With r2SCANh, we obtain for Ti3GeO8 (Pmmm, #47) (on the lattice of Sn3GeO8) a calculated band gap of 2.2 eV.

With r²SCAN, we obtain for intermetallic SrAl2 (I41/amd, #141) a volume of 28 Å³/atom.

With HSE12+SOC, we obtain for nickel indium phosphide (Ni5InP) (P4/mmm, #123) a calculated band gap of 0.0 eV.

Calculations on magnesium cadmium tin oxide (MgCd3Sn2O8) (R-3m, #166) with PBEsol yield an elastic constant C33 of 227.0 GPa, an elastic constant C44 of 38.31 GPa, a Poisson's ratio (Hill average) of 0.365, a longitudinal speed of sound in a polycrystal of 5.501 km/s, a transverse speed of sound in a polycrystal of 2.533 km/s and an elastic Debye temperature of 359.6 K.